optB86b-vdW run on CuPdTe3 (space group R3m) finished: density = 7.35 g/cm³, energy above competing phases = 43 meV/atom, states at Fermi level = 0.42 per eV per atom